| Formula | Space group | Functional | Result |
|---|---|---|---|
| GaB2P2Sb | P3m1, No. 156 | BEEF-vdW | lowest zone-centre optic mode frequency (negative when imaginary) 82.07 cm-1 |
| AlGa3N2Sb2 | Cmm2, No. 35 | PET-OMat-S (machine-learned potential) | formation energy from the elements -0.03 eV atom⁻¹ |
| PtSn3S4Se2Te2 | P1, No. 1 | LDA | computed direct band gap 0.588 eV |
| Hg3K3Rb3Te2Se | Imm2, No. 44 | r²SCAN+SOC | computed direct band gap 1.919 eV |
| AuLa2LiO2Se2 | P-4m2, No. 115 | r2SCAN | formation energy from the elements -2.40 eV atom⁻¹ |
| AgYTe2 | C2/m, No. 12 | vdW-DF-cx | volume 27.7 Å³ per atom |
| Nb2CSi | P6_3/mmc, No. 194 | HSE12 | stiffness matrix element C33 390.0 GPa; stiffness matrix element C44 215.4 GPa; polycrystalline Poisson's ratio ν (Hill average) 0.270; vL (polycrystal) 7.651 km/s; polycrystalline shear wave velocity 4.293 km/s; Debye temperature from elastic constants 595.3 K |
| CdZn4Se3Te2 | R3m | HSE06 | computed E_gap 0.87 eV |
| Al3V2 | P4/m, No. 83 | PBEsol | lowest zone-centre optic mode frequency (negative when imaginary) 160.6 cm-1; ab-plane electron-phonon resistivity at 300 K 43.82 uOhm cm; c-axis electron-phonon resistivity at 300 K 32.56 uOhm cm; λ 0.393; electron mean free path at 300 K 3.740 nm |
| Sn4GaZnRu6 | P6/mmm, No. 191 | MACE-MPA-0 (machine-learned potential) | G_VRH 27.93 GPa; Young's modulus (Voigt–Reuss–Hill average) 78.29 GPa; stiffness matrix element C11 161.7 GPa; stiffness matrix element C12 142.5 GPa; stiffness matrix element C13 86.46 GPa; stiffness matrix element C33 241.2 GPa |
| Sr4SbBiO | I4mm | r²SCAN+D3(BJ)-ATM | volume 30.9 Å³ per atom |
| Au3Zr2Cd | P4/mmm, No. 123 | PBEsol | volume 18.7 Å³ per atom |
| Zn3PbSSe3 | Pmm2, No. 25 | PET-OMat-S (machine-learned potential) | lowest zone-centre optic mode frequency (negative when imaginary) 24.19 cm-1 |
| Al6VTi | P4/mmm, No. 123 | PET-MAD-S 1.6 (machine-learned potential) | formation energy from the elements -0.38 eV atom⁻¹ |
| Au4Pt | I4/m, No. 87 | HSE06 | volume 17.0 Å³ per atom |
| AlCuW | Imma, No. 74 | PBEsol | vL (polycrystal) 5.863 km/s; polycrystalline shear wave velocity 3.395 km/s; Debye temperature from elastic constants 474.4 K |